Crystal; Symmetry; Method; Computed energy band gap [eV]
BaLaZnNbO6; P1; r2SCAN; 3.64
MnAuF₆; C2/c, #15; HSE06; 2.11